Formula, Symmetry, System, Theory, Remark, Result
Al₂ScSi₂, P-3m1, "manganese on the scandium site, dopant: Mn, 11.1%", HSE06 hybrid DFT, -, average DOS within approximately ±0.4 eV of the Fermi level 0.243 states/eV per atom; spin polarisation of the electronic states near the Fermi level -0.86 %; net spin magnetization integrated over the cell 4.607 μ_B; maximum site-projected spin moment 4.479 μ_B
TaNi3, Pm-3n, "Fe substituting for Ni, 1 in 24", r2SCAN+rVV10, -, average DOS within approximately ±0.4 eV of the Fermi level 0.776 states/eV per atom; spin polarisation of the electronic states near the Fermi level -9.34 %; net spin magnetization integrated over the cell 3.999 μ_B; maximum site-projected spin moment 2.708 μ_B
NbSc₂B₆, P6/mmm, "carbon on the boron site, dopant: C, 16.7%", r2SCAN+rVV10, "doubtful: the average over energy may be far from the value at the Fermi level itself, and can even change the other way", average DOS within approximately ±0.4 eV of the Fermi level 0.128 states/eV per atom
ZnNiPtTi, I-4m2, "neutral titanium-on-zinc antisite, simulation box of 32 atoms", BEEF-vdW, "doubtful: the average over energy may be far from the value at the Fermi level itself, and can even change the other way", average DOS within approximately ±0.4 eV of the Fermi level 0.685 states/eV per atom